Calculated properties

At the HSE06 hybrid DFT level, Al2SrC2 (Fddd) shows a calculated energy gap of 1.6 eV.
At the DFT (PBEsol) level, AlPt2Sr2 (Immm) shows a volume of 23 Å^3/atom.
At the r2SCAN meta-GGA level, IrW4C3 (P-6m2) shows a volumetric mass density of 17.24 g/cm^3, an energy above the convex hull of competing phases of 37 meV atom⁻¹, a cohesive energy E_c of 7.90 eV/atom and a D(E_F) of 0.20 per eV per atom.
According to r2SCAN meta-GGA, GeB2O4 (R-3) has a ΔE_f of -2.1 eV/atom.
According to r2SCAN meta-GGA, AlZr6N (R-3) has a calculated energy gap of 0.0 eV.
According to r2SCAN meta-GGA, the (1 1 0) face of AlRh2Li (Fm-3m) has a workfunction of 4.4 eV.
At the r2SCAN meta-GGA level, KSbO3-type BiAgO3 shows a ΔE_f of -0.6 eV/atom.
According to r2SCAN meta-GGA, the (1 3 1) face of GaZrGe2 (Cmcm) has a workfunction of 4.2 eV.
At the HSE06, as a correction to r2SCAN+rVV10 level, the (1 0 -1) face of AlGa2InHg2S8 (C2) shows a HSE06 ionization potential of the most stable surface of 7.44 eV and an electron affinity (EA) from the HSE06 hybrid functional of 4.70 eV.
At the r2SCAN meta-GGA level, Fe24Ta27Si (R-3m) shows a net magnetization of 0.0 Bohr magnetons per atom.
According to HSE06 hybrid DFT, Al2Ga3Zn3CdCsTe3Se9 (P1) has a calculated energy gap of 2.7 eV.
According to r2SCAN meta-GGA, Rb2GeBr4 (P42/m) has a net magnetization of 0.0 Bohr magnetons per atom.
According to r2SCAN meta-GGA, Sn6Co3NiTe6 (P1) has an incompressibility of 76 GPa.
At the r2SCAN+rVV10 level, SrSn2P2 (R-3m) shows a Wulff shape elongation of 1, a Wulff shape flatness of 1.53, a Wulff area fraction of the main facet family of 49 %, a weighted surface energy γ̄ (Wulff shape) of 0.44 J m⁻², a nanoparticle formation energy (size 5 nm) of -0.520 eV/atom and a Wulff shape sphericity Ψ of 0.84.
According to r2SCAN meta-GGA, Li3Ta8Ir8Al3Sn5 (Cm) has a shear modulus of 92 GPa and an elastic modulus of 238 GPa.
At the r2SCAN meta-GGA level, the (1 0 1) face of Cu2SrSi2 (I4/mmm) shows a workfunction of 2.3 eV.
At the r2SCAN meta-GGA level, Gd2Hf2O7 (Fd-3m) shows a volumetric mass density of 8.90 g/cm^3, an energy above the convex hull of competing phases of -1 meV atom⁻¹ and a cohesive energy E_c of 7.49 eV/atom.
At the r2SCAN+rVV10 level, the (111) surface of chalcopyrite CuGaS2 (I-42d) (remark: may be polar) shows a γ_surf of 0.9 J m⁻².
At the r2SCAN+rVV10 level, CrGa2Te4 (P-3m1) shows a volumetric mass density of 5.65 g/cm^3, an energy above the convex hull of competing phases of 43 meV atom⁻¹, a cohesive energy E_c of 3.21 eV/atom and a D(E_F) of 0.35 per eV per atom.
According to HSE06 hybrid DFT, MnAg2SiO4 (Pmn21) has a calculated energy gap of 1.7 eV.
According to r2SCAN+rVV10, In4Sr3Se5 (P-3m1) has a volumetric mass density of 5.28 g/cm^3, an energy above the convex hull of competing phases of 52 meV atom⁻¹ and a cohesive energy E_c of 3.85 eV/atom.
According to r2SCAN meta-GGA, Ta5CuBiAg5Cs12Te24 (F222) has an incompressibility of 12 GPa.
At the HSE06 hybrid DFT level, Zn11Ni9Al2O24H2 (C2/m) shows a volumetric mass density of 6.24 g/cm^3 and an energy above the convex hull of competing phases of 121 meV atom⁻¹.
At the r2SCAN+rVV10 level, SbAs3O6 (P21) shows a shear modulus of 17 GPa and an elastic modulus of 41 GPa.